Simulation summary

DFT-HSE06 predicts that CaTe [No. 194] has a calculated smallest direct gap of 2.779 eV. GFN1-xTB (tight binding) gives B5P3As2 [No. 160] (under uniaxial strain of +3% in the [0001] direction) a calculated smallest direct gap of 2.566 eV.